Simulation summary

InGaZnO₄ in a low-density amorphous state at 5.53 g/cm³, Ga atom (with a share of the trapped electrons; neighbours O at 1.87, 1.87 and 1.93 Å; nearest metal In at 2.59 Å; 1.82 Å from the defect) at an O vacancy (charge 0; the missing O was bonded to 3 In and 1 Ga; nearest metals In at 1.5 Å, Ga at 1.8 Å, In at 2.6 Å, In at 2.7 Å and Ga at 3.2 Å) / r2SCAN ΔSCF (remark: not checked against measurements; a learned potential made the glass; includes a lasting rearrangement of the glass) / core-level Ga 2p binding-energy shift (relative to its element's mean in the defect-free film): -0.31 eV